Simulation summary

Within HSE06 on r2SCAN+rVV10 geometries, antipolar Pbca-ZrO₂ with 18.8% of the host cations replaced by iron and 4.69% of the oxygen sites left vacant to compensate (stress-free, one quasi-random Zr26Fe6O61 cell) (remark: not checked against measurements) is found to have an energy relative to the polar Pca21 phase of -4.4 meV per formula unit. Si:Hf₀.₅Zr₀.₅O₂, monoclinic P21/c, with Si on 6.25% of cation sites and uncompensated V_O on 3.12% of O sites (stress-free, one quasi-random Hf15Zr15Si2O62 cell) was studied in LDA (remark: not checked against measurements; the polar phase is strongly distorted), where its energy relative to the polar Pca21 phase equals -29.8 meV per formula unit. antipolar orthorhombic (Pbca) Hf0.5Zr0.5O2 with Y on 12.5% of the cation sites, Ge on 6.25% of the cation sites and compensating vacancies on 3.12% of the O sites (stress-free, one quasi-random Hf13Zr13Y4Ge2O62 cell) was studied in HSE06 on r2SCAN+rVV10 geometries (remark: not checked against measurements), where its energy relative to the polar Pca21 phase equals 11.9 meV per formula unit. Within r2SCAN, nitrogen-substituted HfO₂ in the antipolar orthorhombic Pbca structure (9.38% of anion sites substituted, compensating vacancies on 4.69% of oxygen sites) (stress-free, Hf32O55N6 cell) (remark: not checked against measurements) is found to have an energy relative to the polar Pca21 phase of -7.2 meV per formula unit. non-polar orthorhombic (Pbcn) HfO2 with Sc on 12.5% of the cation sites and Ta on 12.5% of the cation sites (stress-free, one quasi-random Hf24Sc4Ta4O64 cell) was studied in LDA (remark: not checked against measurements), where its energy relative to the polar Pca21 phase equals 96.4 meV per formula unit. Within PBEsol, Be-doped monoclinic Hf₀.₅Zr₀.₅O₂ (P21/c) with Be on 9.38% of cation sites and charge-compensating vacancies on 4.69% of O sites (stress-free, one quasi-random Zr15Hf14Be3O61 cell) (remark: not checked against measurements) is found to have an energy relative to the polar Pca21 phase of -58.6 meV per formula unit. Within LDA, tetragonal (P42/nmc) Hf0.5Zr0.5O2 with C on 3.12% of the cation sites (stress-free, one quasi-random Zr16Hf15CO64 cell) (remark: the same calculation in r2SCAN+rVV10 missed its lab check; the tetragonal cell is distorted, and is tetragonal only on average) is found to have an energy relative to the polar Pca21 phase of 30.9 meV per formula unit. Within PBEsol, In/Nb-codoped ZrO₂ in the antipolar Pbca phase, 12.5 cation% In and 12.5 cation% Nb (stress-free, one quasi-random Zr24In4Nb4O64 cell) (remark: not checked against measurements) is found to have an energy relative to the polar Pca21 phase of -8.9 meV per formula unit.